{"compound": "LiCa₂Ge₃", "space_group": "Pnnm", "system": "r2SCAN structure, axes c < a < b", "method": "HSE06 + Boltzmann transport with a constant mean free path", "remark": "the same calculation in r2SCAN missed its lab check; so anisotropic that a polycrystal's value can lie far from the mean; numerically unsure, as it hardly conducts in one direction", "apparent carrier density 1/(e·abs(⟨RH⟩)) at 295 K [×10²² cm⁻³]": 0.670}
{"compound": "slab model of the tetragonal ZrO₂ (112) surface (P42/nmc, free-standing, 8 cation layers)", "system": "indexed on a 3.6 × 3.6 × 5.2 Å cell, at +3% biaxial strain, bare", "method": "one-shot HSE06 on r²SCAN+rVV10 orbitals and geometries", "remark": "not checked against measurements; it may have no barrier to the lower form; only metastable; the k-mesh can miss a band edge", "two-surface average ionization energy (IE) [eV]": 6.70, "electron affinity referenced to the mean vacuum level of the two surfaces [eV]": 1.52, "computed bandgap (counting any surface states) [eV]": 5.2}
{"compound": "dissociation of aqueous [MoO₂(H₂PO₄)₂(H₂O)₂] into H⁺ and [MoO₂(H₂PO₄)₂(OH)(H₂O)]⁻", "system": "ligand, in any protonation state: phosphate", "method": "r²SCAN-D4/SMD//B3LYP-D4 with no outer waters and a literature proton hydration energy", "remark": "the same calculation in ωB97M-V/SMD missed its lab check; the method's mean absolute error on like measurements is 4.0 log units", "−log Ka at 25 °C": -4.8}
{"compound": "clean TiN(100) slab", "system": "C atom (bonded to 2 H, C and Ga) of intact adsorbed GaEt3, coverage 0.86 per nm²", "method": "r²SCAN on r²SCAN+rVV10 geometries", "remark": "the hole is probably overscreened in this small cell", "final-state partial charge on C from Bader analysis, including the charge of the core hole [e]": -1.15, "ΔN_Bader of the adsorbate (core-hole state minus ground state, overestimates charge transfer)": 0.42}
{"compound": "hexagonal La₂O₃", "system": "carbon at the lanthanum position (C_La)", "method": "DD-RSH-CAM", "remark": "a further charge may be stable; this method missed its lab check", "highest stable charge state [e]": 1, "lower end of the stable charge-state range [e]": -1}
{"compound": "HfO₂ in the tetragonal P42/nmc phase", "system": "clamped to the polar phase's (001) plane at -2% biaxial strain, in its own lowest orientation", "method": "HSE06 on r²SCAN+rVV10 geometries", "remark": "the same calculation in r2SCAN+rVV10 missed its lab check", "relative energy (polar Pca2_1 film = 0) [meV per formula unit]": 61.9}
{"compound": "beta-Si₃N₄", "system": "silicon-on-nitrogen antisite (Si_N), on the N site with 3 Si neighbours at a mean 1.74 Å, net spin 1 μB at charge 0 and 0 μB at charge -1, in a metastable form at charge 0", "method": "HSE06 + one-dimensional multiphonon theory", "remark": "one charge is never the lowest (negative U); from an extrapolated curve; other routes probably dominate; depends on where the coupling is taken; such values missed their lab check badly, and real capture can be far faster", "direct non-radiative multiphonon capture cross-section for holes at 300 K, defect initially in charge state -1 [cm²]": 5.1e-19, "direct non-radiative multiphonon capture cross-section for holes at 150 K, defect initially in charge state -1 [cm²]": 3e-19, "direct non-radiative multiphonon capture cross-section for holes at 450 K, defect initially in charge state -1 [cm²]": 1.2e-18, "hole trapping coefficient at 300 K via direct multiphonon emission, trap charge state -1 prior to capture [cm³/s]": 5.9e-12, "local Arrhenius activation energy of the cross-section for capturing a hole at charge -1, near 300 K [eV]": 0.04}
{"compound": "CoSi₂(111) without adsorbates, its outer trilayer consisting of one Co plane between two Si planes", "system": "C atom (bonded to 2 H and 2 C) of intact adsorbed EtCOOH, coverage 0.91 per nm²", "method": "r²SCAN on r²SCAN+rVV10 geometries", "remark": "at best metastable, as a reacted form is lower; the hole is probably overscreened in this small cell; a charge-transfer final state, so the main line may lie higher", "final-state partial charge on C from Bader analysis, including the charge of the core hole [e]": -1.06, "ΔN_Bader of the adsorbate (core-hole state minus ground state, overestimates charge transfer)": 0.57}
{"compound": "non-crystalline InGaZnO₄", "system": "O atom (of a hydroxyl; neighbours In at 2.05 Å (which has 5 O), In at 2.15 Å (6 O); H at 0.999 Å; 1.0 Å from the defect) at an O vacancy holding two H (charge +2; as one H on metal and a hydroxyl; the missing O was bonded to 3 In and 1 Zn; nearest metals Zn at 1.7 Å, In at 2.2 Å, In at 2.3 Å, In at 2.5 Å and Zn at 3.0 Å)", "method": "r2SCAN meta-GGA", "remark": "such values missed their lab check; a learned potential made the glass", "¹⁷O C_Q [MHz]": 5.69, "asymmetry parameter η of the electric field gradient tensor": 0.39}
{"compound": "Sc-doped, O-deficient tetragonal HfO₂ (P42/nmc) with Sc on 18.8% of cation sites and compensating vacancies on 4.69% of O sites", "system": "stress-free, one quasi-random Hf26Sc6O61 cell", "method": "DFT-LDA", "remark": "not checked against measurements; the tetragonal cell is distorted, and is tetragonal only on average; nearer to cubic than to tetragonal", "shortest lattice parameter of the pseudocubic cell [angstrom]": 5.011, "intermediate axis length of the pseudocubic unit cell [angstrom]": 5.014, "length of the longest pseudocubic cell edge [angstrom]": 5.024}
{"compound": "amorphous In-Ga-Zn oxide (In:Ga:Zn = 1:2:1)", "system": "O atom (bonded to 2 In and 2 Zn; 3.80 Å from the defect) at interstitial H (charge -1; as a hydroxyl; nearest metals Ga at 2.5 Å, Ga at 2.6 Å, Ga at 2.6 Å, Ga at 2.6 Å and In at 2.6 Å)", "method": "r2SCAN meta-GGA", "remark": "such values missed their lab check; a learned potential made the glass; metals trap two of the electrons, and in HSE06 such forms are almost never as stable as charge +1", "¹⁷O C_Q [MHz]": -1.44, "asymmetry parameter η of the electric field gradient tensor": 0.71}
{"compound": "Nb₅B₆", "space_group": "Cmmm", "method": "r²SCAN+rVV10//rev-vdW-DF2", "remark": "not checked against measurements", "E_form [eV atom⁻¹]": -0.9}
{"compound": "surface reaction CH₃C(C)CC(CH)CH₂(ads) + O(ads) → CH₂C(C)CC(CH)CH₂(ads) + OH(ads) on Ru(101̄5)", "method": "optB88-vdW//rev-vdW-DF2", "remark": "the same calculation in rev-vdW-DF2 missed its lab check", "transition-state energy relative to the separately adsorbed reactants [eV]": 1.24}
{"compound": "a-SiCN:H with 21 at.% H (modeled as Si₄₆N₃₂C₂₆H₂₈)", "system": "reaction Si-N + H2O → Si-OH + H-N of one molecule with one Si-N bond, at one 1.81 Å bond picked as typical, with the attacked Si bonded to 3 N and 1 C, and the leaving N to 3 Si at angles of 113° and 121° to the bond", "method": "PBE0-D3(BJ) on r²SCAN+rVV10 geometries", "remark": "barely checked against measurements; the glass is a bond-switching model; other bonds change too; this glass's gap and easiest reactions may be those of defects; probably about 0.2 eV too low, to judge by coupled cluster on molecules; the highest of 2 saddles", "transition-state energy relative to the gas-phase molecule and pristine glass [eV]": 1.54, "transition-state energy above the molecule's lowest state beside the bond [eV]": 1.93}
{"compound": "rutile SnO₂", "system": "interstitial hydrogen (Hᵢ), charge +1, Cs symmetry, local vibrational mode: the 3rd highest of 3, a bend or wag of H across its bond to O", "method": "HSE06 at r²SCAN's lattice", "ν_harm [cm⁻¹]": 881}
{"compound": "amorphous InGaZnO_x (In/Ga/Zn molar ratio 1/4/1)", "system": "Ga atom (bonded to 4 O; 3.65 Å from the defect) at an O vacancy holding one H (charge +1; as H on metal; the missing O was bonded to 1 In and 2 Ga; nearest metals Ga at 1.7 Å, Ga at 1.9 Å, In at 2.2 Å, Ga at 3.4 Å and In at 3.4 Å)", "method": "r2SCAN meta-GGA", "remark": "such values missed their lab check; a learned potential made the glass", "⁷¹Ga quadrupolar coupling constant C_Q [MHz]": 13.1, "asymmetry parameter η of the electric field gradient tensor": 0.75}
{"compound": "monoclinic P21/c phase of ZrO₂ with 6.25 cat.% Y, a compensating O-vacancy site fraction of 1.56% and an uncompensated one of 3.12%", "system": "stress-free, one quasi-random Zr30Y2O61 cell", "method": "DFT (PBEsol)", "remark": "not checked against measurements", "shortest lattice parameter of the pseudocubic cell [angstrom]": 5.160, "intermediate axis length of the pseudocubic unit cell [angstrom]": 5.207, "length of the longest pseudocubic cell edge [angstrom]": 5.308}
{"compound": "O vacancy near the interface of SiO₂ on 4H-SiC, polar (0001)/(000-1) faces", "system": "0.7 Å into the amorphous SiO2 from interface 2, the C face, (000-1), of 4H-SiC against SiO2, at a site bonded to 1 C + 1 Si", "method": "TASK", "remark": "one site in one model; shallow levels aren't counted", "charge state stable throughout the bandgap of 4H-SiC [e]": 0.00}
{"compound": "wurtzite AlN", "space_group": "P6₃mc", "system": "vacant aluminum site (Va_Al), net spin 2 μB at charge +1 and 3 μB at charge 0", "method": "HSE06 hybrid DFT", "remark": "may be a broken-symmetry spin state; such energies were too low in their lab check", "classical (Franck-Condon) emission energy for radiative electron capture at charge +1 [eV]": 4.14, "vertical defect-to-conduction-band transition energy, initial charge 0 [eV]": 5.04, "vertical emission energy for recombination of a valence band hole with the defect in charge state 0 [eV]": 0.56, "Franck-Condon photoionization energy for hole release from charge +1 [eV]": 1.45}
{"compound": "amorphous InGaZnO_x (In/Ga/Zn molar ratio 3/1/2)", "system": "O atom (bonded to 2 In and 1 Zn at 2.02 to 2.18 Å), defect-free, quenched sample 4", "method": "r2SCAN meta-GGA", "remark": "such values missed their lab check; a learned potential made the glass", "¹⁷O C_Q [MHz]": 4.85, "asymmetry parameter η of the electric field gradient tensor": 0.22}
{"compound": "an isolated pair of neutral B and Xe atoms", "system": "lowest electronic state found, spin-unrestricted", "method": "scalar-relativistic r²SCAN", "⟨S**2⟩ at r = 2.8 Å": 0.76, "⟨S**2⟩ at r = 3 Å": 0.76}
{"compound": "α-quartz SiO2", "space_group": "P3221", "system": "Mg on Si's site next to interstitial H, net spin 0 μB at charge +1 and 1 μB at charge 0, in a metastable form at charge 0", "method": "HSE06 hybrid DFT", "remark": "it has rearranged away from the named sites; a lower electronic state was found; such energies were too low in their lab check", "classical (Franck-Condon) emission energy for radiative electron capture at charge +1 [eV]": 1.22, "Franck-Condon photoionization energy for hole release from charge +1 [eV]": 6.61}
{"compound": "gaseous IrCp(C2H4)2", "system": "name: (cyclopentadienyl)bis(ethylene)iridium", "method": "ωB97M-V without VV10//ωB97X-D3(BJ)", "electric dipole moment [D]": 1.67}
{"compound": "IrCp(CO) adsorbed on Si-terminated IrSi(011) (axes b < a < c)", "method": "RPBE//rev-vdW-DF2", "remark": "the same calculation in rev-vdW-DF2 missed its lab check; some starts fell apart, so it may be short-lived", "formation energy relative to Ir(s), CH₄(g), H₂O(g) and H₂(g) [eV]": 8.45}
{"compound": "reaction Mo(CH2CHCH2)Cp(CO)2* → Mo(CH2CHCH)Cp(CO)2* + H* on Mo(110)", "method": "rev-vdW-DF2", "remark": "this method puts whole depositions too far uphill", "reaction energy relative to isolated adsorbed species, without coadsorbate interactions [eV]": -1.14}
{"compound": "solid ZrF₄", "space_group": "C2/c", "system": "etch reaction ZrF4(s) + 4 CF3COOH(g) → Zr(CF3COO)4(g) + 4 HF(g)", "method": "RPBE//r²SCAN+rVV10", "remark": "only r2SCAN+rVV10 has a lab check's verdict", "overall reaction energy per atom removed [eV]": 2.23}
{"compound": "interstitial H in a non-crystalline In-Ga-Zn mixed oxide (In:Ga:Zn = 1:1:2 by moles of metal)", "method": "DD-PBE0", "remark": "a learned potential made the glass; not checked against measurements; in r2SCAN it would probably ionise first at some sites", "standard deviation among sites of the lowest barrier to a single H jump between cations, q = -1 [eV]": 0.33}
{"compound": "the gas-phase dissociative electron attachment e⁻ + Ru(EtCp)Me(CO) → Ru(EtCp)(CO) + CH3⁻", "method": "ωB97M-V//ωB97X-D3(BJ)", "remark": "not checked against measurements", "thermochemical threshold Eth(0 K) [eV]": 2.47}
{"compound": "dissociative electron attachment to gas-phase Bi(SH) giving SH⁻ and Bi", "method": "r²SCAN-D4//ωB97X-D3(BJ)", "remark": "not checked against measurements", "thermochemical threshold Eth(0 K) [eV]": 0.10}
{"compound": "ionizing electron–SiF₂(NH₂) collision in the gas phase that yields the SiF₂ cation, a neutral NH₂ fragment and 2 free electrons", "method": "PBE0-D3(BJ)//ωB97X-D3(BJ)", "remark": "not checked against measurements", "thermochemical threshold Eth(0 K) [eV]": 13.27}
{"compound": "gas-phase dissociative ionization e⁻ + LaMe2(OH) → LaMe2 + OH⁺ + 2 e⁻", "method": "B2GP-PLYP-D3(BJ)//ωB97X-D3(BJ)", "remark": "not checked against measurements", "thermochemical threshold Eth(0 K) [eV]": 18.18}
{"compound": "O segregated to the coincidence interface between Ir(111) and Ti(0001)", "system": "one solute atom per 1.02 nm², matched at 16:13 surface cells, rotated by 13.9°, Ti strained by 2.7% and 2.7%", "method": "r2SCAN meta-GGA", "remark": "not checked against measurements; an idealized interface, with no sites tried inside the Ti; the interface's composition is only metastable; a lower structure may exist; a lower, rearranged form isn't counted; the conductor would break within itself first", "solute energy on the Ti cleavage surface minus that on a substitutional site in bulk Ir (negative means segregation) [eV]": -7.98}